DFT (r2SCAN) gives a Ga atom (bonded to 5 O at 1.86 to 2.13 Å) in low-density a-InGaZnO4 model with ρ = 5.53 g·cm⁻³ (melt-quench model no. 3, without defects) (remark: such values missed their lab check; a learned potential made the glass) a ⁷¹Ga quadrupole coupling constant (C_Q) of 15.8 MHz and a η (EFG) of 0.26.